Calculated properties

We ran r²SCAN+rVV10 on Ag7Hg4AlSn3MoTe8Se8 (P1) and found that its shear modulus is 12 GPa and its Young's modulus is 32 GPa.